Task: estimate the r2SCAN result for AsLaNRu in P4/nmm, no. 129.
Answer: E_form -0.98 eV/atom

Q: What does PET-OMAD-S (machine-learned potential) give for NbSe4Ti in C2/m, no. 12?
A: The E_form is -0.78 eV/atom.

Q: What does MACE-MPA-0 (machine-learned potential) give for As12Cd3Ge5SnZn3 in P1, no. 1?
A: The E_form is -0.13 eV/atom.

Q: What does PET-MAD-S 1.6 (machine-learned potential) give for Hf2N4TiZr in R-3m, no. 166?
A: The E_form is -1.94 eV/atom.

Task: estimate the PBEsol result for CaCu2Ge2Sc in P-3m1, no. 164.
Answer: E_form -0.61 eV/atom

Q: What does PET-OMat-S (machine-learned potential) give for Au3Co2Hf3 in P-62m, no. 189?
A: The E_form is -0.54 eV/atom.

Q: What does r2SCAN+SOC give for Mg5PtRh4 in P4/mmm, no. 123 (remark: doubtful: it includes the strain energy of another functional's geometry)?
A: The E_form is -0.55 eV/atom.

Task: estimate the N12 result for AlLuSi in Cmcm, no. 63 (remark: doubtful: it includes the strain energy of another functional's geometry).
Answer: E_form -0.74 eV/atom

Task: estimate the r2SCAN result for As2O8SrZr in C2/m, no. 12.
Answer: E_form -2.38 eV/atom

Q: What does PBEsol give for Cr3Rh5 in Amm2 (remark: doubtful)?
A: The E_form is -0.12 eV/atom.

Task: estimate the HSE06 result for Cd2MgS3 in Cmc21, no. 36.
Answer: E_form -1.05 eV/atom

Q: What does HSE06 give for BaO4PbV in Cmcm, no. 63 (remark: doubtful: it includes the strain energy of another functional's geometry)?
A: The E_form is -2.20 eV/atom.

Q: What does PET-MAD-S 1.6 (machine-learned potential) give for AgLi2NaRb4Te4 in I-42m, no. 121?
A: The E_form is -1.12 eV/atom.

Q: What does PBEsol give for CoGa2Ru in Fm-3m, no. 225?
A: The E_form is -0.33 eV/atom.

Q: What does r2SCAN+rVV10 give for IrMg2Nb in F-43m, no. 216 (remark: doubtful: it includes the strain energy of another functional's geometry)?
A: The E_form is -0.31 eV/atom.

Q: What does r2SCAN+rVV10 give for BrCoS in C2/m, no. 12?
A: The E_form is -0.63 eV/atom.

Task: estimate the LDA result for trigonal silver fulminate (AgCNO) in R-3, no. 148 (remark: doubtful: it includes the strain energy of another functional's geometry).
Answer: E_form 0.24 eV/atom

Task: estimate the r2SCAN result for Mo8Rh4Al3Ni in I4/mmm.
Answer: E_form -0.14 eV/atom

Task: estimate the PET-OMat-S (machine-learned potential) result for Au2GaSn2 in Cmc21, no. 36.
Answer: E_form -0.15 eV/atom

Task: estimate the PBEsol result for As3Ca2Cu8Sb in Amm2, no. 38.
Answer: E_form -0.34 eV/atom

Task: estimate the BEEF-vdW result for Pb5Se4Te in Immm, no. 71 (remark: doubtful: it includes the strain energy of another functional's geometry).
Answer: E_form -0.54 eV/atom

Task: estimate the HSE06 result for Fe4Ge5La4Si3 in Cm, no. 8 (remark: doubtful: it includes the strain energy of another functional's geometry).
Answer: E_form -0.30 eV/atom

Q: What does r2SCAN give for O3W in P63/mcm, no. 193?
A: The E_form is -2.30 eV/atom.
Measurements on O3W (yellow, P21/c) find a formation enthalpy of -840 kJ/mol (298 K).

Task: estimate the r2SCAN result for RhCu2In in I-4m2.
Answer: E_form -0.15 eV/atom

Q: What does MACE-MPA-0+D3(BJ) (machine-learned potential) give for InO3Sc in R-3, no. 148?
A: The E_form is -2.67 eV/atom.

Q: What does PBEsol give for HfPt2Cu in I4/mmm?
A: The E_form is -0.87 eV/atom.

Task: estimate the MS-PBEl result for Ni2PtZn3Zr3 in P-62m, no. 189 (remark: doubtful: it includes the strain energy of another functional's geometry).
Answer: E_form -0.58 eV/atom

Task: estimate the HSE06 result for Ba2SnSrTe4 in Amm2, no. 38.
Answer: E_form -1.54 eV/atom

Task: estimate the BEEF-vdW result for AgCu12Ge2Ni in Imm2, no. 44 (remark: doubtful: it includes the strain energy of another functional's geometry).
Answer: E_form 0.05 eV/atom

Q: What does PET-OMat-S (machine-learned potential) give for La4Co2Si3Ge in Cm?
A: The E_form is -0.64 eV/atom.

Task: estimate the SevenNet-l3i5 (machine-learned potential) result for As4CdSi2Zn in I-4, no. 82.
Answer: E_form -0.16 eV/atom

Q: What does PBEsol give for GaGePt2Y in P4/nmm, no. 129?
A: The E_form is -0.96 eV/atom.